First-principles data

diamond cubic Si, gallium–manganese defect pair (Ga(Si)–Mn(i)), charge +1, spin 5/2, about C3v symmetry, nucleus: Si with 4 Si at 2.36 to 2.42 Å and 1 Mn at 2.82 Å, 2.82 Å from the atom with the most spin, mean of 3 alike; r2SCAN on HSE06 geometries (remark: the isotropic part lacks core polarization); ²⁹Si a_iso -4.89 MHz; ²⁹Si dipolar hyperfine coupling T (A∥ = a_iso + 2T) -1.00 MHz
SiH3SiHSiH3 adsorbed on Si-terminated NbSi2(10-12) precovered with 16.3 F per nm², 1.53 nm² cell; rev-vdW-DF2 (remark: this method missed its lab check on clean surfaces; the surface itself rearranges; the layer rearranges into a lower form than its reference; an adsorbed state may be short-lived; the layer has a lower arrangement that the search missed; may include a further rebuilding of the surface); change in E_ads with respect to the pristine surface (positive = less strongly bound) 1.30 eV
monoclinic HfO2, barium–vacancy defect pair (Ba(Hf)–Va(O)), charge -1, spin 1/2, on the O site with 3 Hf at a mean 2.08 Å, about C1 symmetry, nucleus: O with 4 Hf at 2.14 to 2.29 Å, 2.14 Å from the atom with the most spin; DFT-HSE06; isotropic hyperfine parameter a for ¹⁷O -24.9 MHz; anisotropic ¹⁷O hyperfine coupling constant b (A∥ = a + 2b) -2.23 MHz; ¹⁷O quadrupole coupling constant -0.90 MHz; EFG asymmetry (V_xx − V_yy)/V_zz 0.48; spin density integrated over the atom's Voronoi cell 0.018 electrons; atomic s spin population ρ_s (PAW sphere) 0.003 electrons
the aqueous cleavage of the Mo-O bond of MoO2(OH)-OMoO2OH (a cluster model of MoO3) by HF2⁻, 6 further explicit waters, etchant at 1 mol/L, an alternative to the lowest path found, a path on which the metal first binds the new group; ωB97M-V/C-PCM//B3LYP-D4 (remark: this method missed its lab check; the metal has fewer neighbors than in many solids, so may react far more easily than its film; the metal may hold too few waters; ωB97M-V's barriers on metals are below measured ones; forms with a further bridge, which can be much lower, were left out); Gibbs free energy barrier at 25 °C (largest rise from the reactants or any preceding minimum) 35.9 kJ/mol
zinc-blende ZnS (#216), vacant zinc site (Va(Zn)), spin magnetic moments of 1 and 0 μB in charge states +1 and 0, respectively; HISS; offset ΔQ of the potential energy curve minima for charge states +1 and 0 3.70 amu^½ Å; maximum atomic displacement between charge states +1 and 0 0.30 Å
β-SiC, iron-on-silicon substitution (Fe(Si)), 3C polytype, charge -1, spin 5/2, about Td symmetry, nucleus: C with 3 Si at 1.85 Å and 1 Fe at 2.00 Å, 2.0 Å from the atom with the most spin, mean of 4 alike; DD-PBE0 on HSE06 geometries; A_iso(¹³C) 2.70 MHz; dipolar ¹³C hyperfine coupling constant T (A∥ = a_iso + 2T) 2.90 MHz; spin density integrated over the atom's Voronoi cell 0.159 electrons
bare Cu(100), ordered monolayer of the sulfonic acid C10H5F17O3S (R-SO3H → RSO3* + ½ H2, R = 1H,1H,2H,2H-perfluorodecyl), 2.63 molecules per nm², 1 per cell; rev-vdW-DF2 (remark: this kind of calculation missed its lab check); molecular layer thickness, taken as the vertical distance from the uncoated surface's top atom to the layer's top atom, H not counted 12.3 Å
am-In2O3, O atom (neighbours In at 2.14 Å (which has 5 O), In at 2.15 Å (6 O), In at 2.21 Å (5 O), In at 2.38 Å (6 O); 2.42 Å from the defect) at an O vacancy (charge 0; the missing O was bonded to 4 In; nearest metals In at 2.0 Å, In at 2.2 Å, In at 2.5 Å, In at 2.5 Å and In at 3.4 Å); r2SCAN ΔSCF (remark: not checked against measurements; a learned potential made the glass; it may ionize in a larger cell); O 1s binding energy relative to the average for oxygen in the defect-free film -0.25 eV